Simulation summary

Task: estimate the r2SCAN meta-GGA result for barium tantalum nitride (BaTaN<sub>2</sub>) (Cmce).
Answer: quadrupole coupling size (Ta) 2644 MHz and highest NQR line (Ta) 567 MHz

Task: estimate the r2SCAN+rVV10 result for C<sub>24</sub>H<sub>20</sub>BNa (I-42m).
Answer: energy above hull 142 meV/atom, cohesive energy 5.22 eV/atom and density 1.24 g/cm³

Task: estimate the r2SCAN+rVV10 result for barium cerium copper sulfide (BaCeCuS<sub>3</sub>) (Cmcm).
Answer: band centre from the valence band top (filled shells, Cu 3d) -2.91 eV, electrons per atom (filled shells, S 3p) 4.9 and band centre from the valence band top (filled shells, S 3p) -3.79 eV

Task: estimate the r2SCAN meta-GGA result for intermetallic MgPdCu<sub>2</sub> (P4/mmm).
Answer: quadrupole coupling size (Pd) 90.7 MHz, highest NQR line (Pd) 27.2 MHz, field gradient Vzz (Cu) 3.53 ×10²¹ V/m², field gradient's asymmetry (Cu) 0.71, quadrupole coupling size (Cu) 18.8 MHz and highest NQR line (Cu) 10.2 MHz

Q: What does r2SCAN meta-GGA give for GaKSi<sub>3</sub>O<sub>8</sub> feldspar (P-1)?
A: The energy above hull is 0.0 meV/atom, the cohesive energy is 5.90 eV/atom and the density is 2.87 g/cm³.

Task: estimate the r2SCAN meta-GGA result for Aurivillius-phase Nb<sub>2</sub>Bi<sub>2</sub>SrO<sub>9</sub> (Cmc2<sub>1</sub>).
Answer: bulk modulus 72 GPa

Task: estimate the r2SCAN meta-GGA result for samarium rhenium oxide (Sm<sub>2</sub>ReO<sub>5</sub>) (P4/n).
Answer: bulk modulus 147 GPa

Q: What does r2SCAN meta-GGA give for intermetallic ZrRhPt (P6<sub>3</sub>/mmc)?
A: The bulk modulus is 210 GPa.

Q: What does r2SCAN+U give for Li4MnO6W (C2)?
A: The energy of formation is -2.27 eV/atom.

Q: What does r2SCAN meta-GGA give for Dy4MgRh (F-43m)?
A: The energy of formation is -0.44 eV/atom.

Q: What does r2SCAN meta-GGA give for Nb4ZnGe (P4/mcc)?
A: The mean Bader basin volume (Nb) is 17.0 Å³, the mean Bader basin volume (Zn) is 15.7 Å³ and the mean Bader basin volume (Ge) is 17.6 Å³.

Task: estimate the r2SCAN meta-GGA result for intermetallic Ag<sub>2</sub>ZrAl (P4mm).
Answer: shear modulus 33.5 GPa, Young's modulus 91.1 GPa, Poisson ratio 0.36, density 7.68 g/cm³, hydrostatic bulk modulus 108 GPa and universal anisotropy index 4.1

Task: estimate the r2SCAN+U result for ScCrV2O6 (P1).
Answer: hole mass (at 12° from [110]) 20 m_e and hole mass (at 16° from the normal to the ab plane) 28 m_e

Task: estimate the r2SCAN meta-GGA result for CeFeGe3 (I4mm).
Answer: nearest neighbours (Fe–Ge) 2.27 Å and nearest neighbours (Ce–Ge) 3.10 Å

Q: What does r2SCAN+rVV10 give for BaCuScTe2S (Cmcm)?
A: The shear modulus is 32.7 GPa, the Young's modulus is 81.7 GPa, the Poisson ratio is 0.25, the density is 5.68 g/cm³, the hydrostatic bulk modulus is 53.4 GPa and the universal anisotropy index is 0.19.

Task: estimate the r2SCAN+U result for CuMg2Co3O8 (R3m).
Answer: net moment 0.14 μB/atom

Task: estimate the r2SCAN+U result for NiIn2SnO6 (R3).
Answer: mean electron mass 0.24 m_e

Q: What does r2SCAN+U+rVV10 give for thallium chromium tin bromide (Tl<sub>2</sub>CrSnBr<sub>6</sub>) (P-1)?
A: The nearest neighbours (Cr–Br) is 2.55 Å, the nearest neighbours (Sn–Br) is 2.92 Å and the nearest neighbours (Tl–Br) is 3.33 Å.

Task: estimate the r2SCAN meta-GGA result for KNaGdNbO5 (P4/nmm).
Answer: mean electron mass 0.87 m_e

Task: estimate the r2SCAN+rVV10 result for AgPd2Te4 (P2/m).
Answer: elastic constant (C44) 22.1 GPa, elastic constant (C55) 16.7 GPa, elastic constant (C66) 18.8 GPa, elastic constant (C15) -10.1 GPa, elastic constant (C25) 0.2 GPa and elastic constant (C35) -8.0 GPa

Task: estimate the r2SCAN+rVV10 result for rubidium silver mercury chloride (Rb<sub>2</sub>Ag<sub>2</sub>HgCl<sub>6</sub>) (R-3m).
Answer: field gradient Vzz (Cl) 11.8 ×10²¹ V/m², field gradient's asymmetry (Cl) 0.37, quadrupole coupling size (Cl) 23.3 MHz and highest NQR line (Cl) 11.9 MHz

Task: estimate the r2SCAN meta-GGA result for tantalum molybdenum boride (Ta<sub>2</sub>MoB<sub>6</sub>) (P6/mmm).
Answer: reflectance (450 nm) 67 %, reflectance (550 nm) 67 %, reflectance (633 nm) 70 % and reflectance (650 nm) 71 %

Task: estimate the r2SCAN meta-GGA result for HgPu2O2 (I4/mmm).
Answer: electrons per atom (filled shells, O 2p) 4.7 and band centre from the Fermi level (filled shells, O 2p) -5.32 eV

Task: estimate the r2SCAN meta-GGA result for vanadium ruthenium rhodium germanide (VRuRhGe) (I-4m2).
Answer: absorption of a small sphere in water (400 to 700 nm) 6.9 μm²/μm³ and absorption of a small sphere in water (700 to 1350 nm) 3.3 μm²/μm³